Computed values

When HfZrN₂ [P4/mmm, tetragonal] (constrained to the HfZrC₂ lattice) is calculated with PBE, the basal-plane resistivity scaling figure of merit (ρ0λ) is 6.964 10⁻¹⁶ Ω m² and the product of resistivity and electron mean free path along the c direction is 6.979 10⁻¹⁶ Ω m².

We ran revPBE on W₅MoN₆ [P6̄m2, hexagonal] (+1% (0001) biaxial strain) and found that its density of states within about 0.4 eV of the Fermi energy is 0.554 states/eV per atom.

We ran revPBE on Cd₂SeS [Pmn2₁, orthorhombic] (+1.5% (001) biaxial strain) and found that its CBM effective mass is 0.09 m0.

We ran HSE06@PBE on InGaPAs [R3m] (+2% biaxial strain in the (0001) plane) (remark: doubtful: a single step from semilocal orbitals may not be sound here) and found that its calculated direct band gap is 0.238 eV.

When InB₄Sb₅ [R3m, rhombohedral] is calculated with rev-vdW-DF2, the enthalpy of formation is 0.40 eV atom⁻¹.

We ran MS2 on NiAs-type magnesium telluride [P6₃/mmc, hexagonal] and found that its compression modulus is 52 GPa.

When kappa-phase Zr₉Mo₄Co is calculated with PBE, the atomic volume is 20.1 Å³ per atom.

We ran r2SCAN on ScCuOTe [Pmm2, orthorhombic] and found that its lowest zone-center optical phonon frequency (negative if imaginary) is 71.92 cm-1.

We ran TPSS on V₄ZnC₃ [P6₃/mmc, hexagonal] and found that its density of states within about 0.4 eV of the Fermi energy is 0.520 states/eV per atom.

When Zr₄Co₇Ge₆ [Im3̄m, cubic] is calculated with PBE, the atomic volume is 14.4 Å³ per atom.

We ran PBEsol on cubic perovskite barium metaplumbate (remark: doubtful) and found that its density of states within about 0.2 eV of the Fermi energy is 0.130 states/eV per atom.

When HfZrTi2Si8 [Amm2] is calculated with r2SCAN, the density of states within about 0.4 eV of the Fermi energy is 0.243 states/eV per atom.